First-principles data

At the DFT-r2SCAN level, Y₆Ni₂₃ [Fm3̄m, no. 225] (species: H2) shows an energy given off on taking up H2 of 1.45 eV per molecule and a mass that the first step takes up as H2 of 0.15 %.
At the DFT-r2SCAN level, YZr₂ [P6/mmm, no. 191] (species: H2) shows an energy given off on taking up H2 of 2.40 eV per molecule and a mass that the first step takes up as H2 of 0.74 %.
According to DFT-r2SCAN, HfZr₂Ni₂ [C2/m, no. 12] (species: H2 N2) has an energy given off on taking up H2 of 1.94 eV per molecule, a mass that the first step takes up as H2 of 0.21 %, an energy given off on taking up N2 of 8.66 eV per molecule and a mass that the first step takes up as N2 of 1.5 %.
At the DFT-r2SCAN level, La₂PdGa [Imma, no. 74] (species: H2 O2) shows an energy given off on taking up H2 of 1.91 eV per molecule, a mass that the first step takes up as H2 of 0.15 %, an energy given off on taking up O2 of 11.87 eV per molecule and a mass that the first step takes up as O2 of 1.8 %.
At the DFT-r2SCAN level, Li₂MgPd₂ [I4/mmm, no. 139] (species: H2 H2O) shows an energy given off on taking up H2 of 1.71 eV per molecule, a mass that the first step takes up as H2 of 0.13 %, an energy given off on taking up H2O of 4.95 eV per molecule and a mass that the first step takes up as H2O of 1.8 %.
At the DFT-r2SCAN level, Zn8Ti12N9 [P-3] (species: H2 O2) shows an energy given off on taking up H2 of 0.88 eV per molecule, a mass that the first step takes up as H2 of 0.12 %, an energy given off on taking up O2 of 9.34 eV per molecule and a mass that the first step takes up as O2 of 1.9 %.